DFT results

Task: estimate the hybrid DFT (HSE06) result for C_{Se} in zinc-blende ZnSe (charge -2).
Answer: distance from C to Zn (the 4 nearest Zn) 1.96 Å and stretching force constant between C and Zn (the 4 nearest Zn) 9.5 eV/Å²